Calculated properties

ωB97M-V//PBE0-D3(BJ) gives the gas-phase reaction WO2I → WO2 + I (remark: not checked against measurements; spin-contaminated) an enthalpy of reaction at 298 K of 318.3 kJ/mol.

ωB97M-V//ωB97X-D3(BJ) gives the gas-phase protolysis IrCp(CO)2 + CH3OH → Ir(CH3O)(CO)2 + CpH (remark: this method missed its lab check on transition metals' reaction enthalpies) a ΔH_rxn at 298 K of 166.3 kJ/mol, a Gibbs free energy change for the reaction at 100 °C and 1 bar of 158.5 kJ/mol, a Gibbs free energy change for the reaction at 200 °C and 1 bar of 156.7 kJ/mol, a Gibbs free energy change for the reaction at 300 °C and 1 bar of 155.0 kJ/mol and a Gibbs free energy change for the reaction at 400 °C and 1 bar of 153.3 kJ/mol.

ωB97M-V//ωB97X-D3(BJ) predicts that the gas-phase oxidative addition CuCl + SiH2Cl2 → Cu(SiH2Cl)Cl2 (remark: this method missed its lab check on transition metals' reaction enthalpies; a species has a lower, rearranged form; a species is a high-lying triplet, not what would really form) has a ΔH_rxn at 298 K of 217.0 kJ/mol, a Gibbs free energy change for the reaction at 100 °C and 1 bar of 257.0 kJ/mol, a Gibbs free energy change for the reaction at 200 °C and 1 bar of 269.3 kJ/mol, a Gibbs free energy change for the reaction at 300 °C and 1 bar of 281.6 kJ/mol and a Gibbs free energy change for the reaction at 400 °C and 1 bar of 294.0 kJ/mol.

r²SCAN-D4//PBE0-D3(BJ) predicts that the gas-phase reaction SiH3(OiPr) → SiH3(OH) + propene (remark: not checked against measurements) has an enthalpy of reaction at 298 K of 65.2 kJ/mol.

r²SCAN-D4//PBE0-D3(BJ) predicts that the gas-phase reaction Si(NHtBu)(OMe)3 → Si(NH2)(OMe)3 + Me2C=CH2 (remark: not checked against measurements) has an enthalpy of reaction at 298 K of 64.6 kJ/mol.

PW6B95-D3(BJ)//ωB97X-D3(BJ) predicts that the gas-phase protolysis Cu(acac)2 + HCl → Cu(acac)Cl + Hacac (Hacac: acetylacetone (enol), acac: acetylacetonate) (remark: the same calculation in ωB97M-V missed its lab check on transition metals' reaction enthalpies) has a ΔH_rxn at 298 K of 14.5 kJ/mol.

r²SCAN-D4//PBE0-D3(BJ) gives the gas-phase reaction Al(CH3O)I2 → Al(CH3O)I + I (remark: not checked against measurements) an enthalpy of reaction at 298 K of 321.5 kJ/mol.

ωB97M-V//ωB97X-D3(BJ) predicts that the gas-phase protolysis Cu(Me-amd) + HCl → CuCl + HMe-amd (HMe-amd: N,N'-dimethylacetamidine, Me-amd: N,N'-dimethylacetamidinate) (remark: this method missed its lab check on transition metals' reaction enthalpies) has a ΔH_rxn at 298 K of -78.0 kJ/mol, a Gibbs free energy change for the reaction at 100 °C and 1 bar of -83.7 kJ/mol, a Gibbs free energy change for the reaction at 200 °C and 1 bar of -85.4 kJ/mol, a Gibbs free energy change for the reaction at 300 °C and 1 bar of -87.1 kJ/mol and a Gibbs free energy change for the reaction at 400 °C and 1 bar of -88.7 kJ/mol.